Simulation summary

| Formula | Space group | System | expt. | Method | Remark | Average electron effective mass [m0] |
|---|---|---|---|---|---|---|
| Cd₂SSe | P4̄m2, No. 115 | uniaxial ε_[001] = +2%, ε_⊥ = 0 | - | GLLB-SC | - | 0.13 |
| rock-salt SrS | Fm-3m | +2.4% biaxial strain in the (001) plane | - | LDA | doubtful | 0.41 |
| rutile HfO₂ | P4₂/mnm, No. 136 | - | - | PBEsol | - | 0.74 |
| MgZnSe2 | R3m | - | - | GLLB-SC | - | 0.16 |
| 3C-SiC | F-43m | +2% uniaxial strain along [110] | unstrained SiC (zincblende, F-43m): electron mass 0.31 m_e | r2SCAN | - | 0.30 |
| AlB₂N₃ | I4̄m2, No. 119 | biaxially strained by +0.8% in the (001) plane | - | PBEsol | doubtful | 0.39 |
| antifluorite K₂Te | - | biaxially strained by -1% in the (001) plane | - | PBE+D3 | - | 0.30 |
| zinc-blende ZnS | F-43m | +3% biaxial strain in the (001) plane, other dimensions held | unstrained ZnS (zincblende, F-43m): electron mass 0.34 m_e (average mass at zone centre) | PBEsol | - | 0.16 |
| zinc-blende CdTe | F-43m | +1.2% biaxial strain in the (001) plane | unstrained CdTe (zincblende, F-43m): electron mass 0.096 m_e (298 K) | r2SCAN | - | 0.09 |
| rock-salt NaCl | Fm3̄m, No. 225 | - | - | LDA | - | 0.37 |
| wurtzite AlN | - | - | - | r2SCAN | - | 0.31 |
| zinc-blende GaP | - | - | electron mass 0.35 m_e (zincblende) | WC | - | 0.30 |
| ScAlN₂ | P4̄m2, No. 115 | fixed GaAlN₂ cell | - | MS2 | - | 0.56 |
| wurtzite CdSe | P6₃mc, No. 186 | biaxially strained by -1% in the (0001) plane | unstrained CdSe (P63mc): electron mass 0.13 m_e (mean value) | PBEsol | - | 0.05 |
| NaNCO | R3m, No. 160 | biaxially strained by +1% in the (0001) plane | - | PBEsol | - | 0.66 |
| tetragonal GeO₂ | - | at p = 4 GPa | - | PBE+D3 | - | 0.23 |
| TiNiGe half-Heusler | - | - | - | WC | - | 0.90 |
| Ga₂AlP₂Sb | Cm, No. 8 | - | - | vdW-DF | - | 0.07 |
| rock-salt CaS | - | under biaxial strain of +1.5% in the (001) plane, other dimensions fixed | - | GLLB-SC | doubtful | 0.45 |
| tetragonal SiS2 | I-42d | - | - | AM05 | - | 0.50 |
| Mg₃ZnO₄ | Pm3̄m, No. 221 | biaxially strained by -1% in the (001) plane | - | r2SCAN | - | 0.31 |
| ScAl₂N₃ | P3m1, No. 156 | uniaxial ε_[0001] = +3%, ε_⊥ = 0 | - | PBE+D2 | - | 1.32 |
| CaMg₂Sb₂ | P3̄m1, No. 164 | at p = 3 GPa | - | GLLB-SC | - | 0.33 |
| B1 LiCl | - | - | - | rSCAN | - | 0.46 |
| MgZn₂O₃ | I4/mmm, No. 139 | under uniaxial strain of -2.25% in the [001] direction | - | MS2 | - | 0.23 |
| K2PtBr4 | P4/mmm | +2% biaxial strain in the (001) plane | - | LAK | - | 0.70 |
| YGaN2 | P3m1 | - | - | mBJ | - | 0.23 |
| antifluorite Rb₂S | - | under uniaxial strain of +0.75% in the [001] direction | - | r2SCAN | - | 0.36 |
| CdP₂O₆ | P3̄1m, No. 162 | - | - | PBEsol | - | 0.36 |
| InGa₃P₄ | P4̄m2, No. 115 | - | - | rSCAN | doubtful | 0.21 |
| zinc-blende AlAs | F4̄3m, No. 216 | under uniaxial strain of -1% in the [111] direction | unstrained AlAs (F-43m): electron mass 0.35 m_e (density-of-states, approximate) | PBEsol | - | 0.32 |
| β-NaN₃ | - | - | - | PBEsol | - | 1.48 |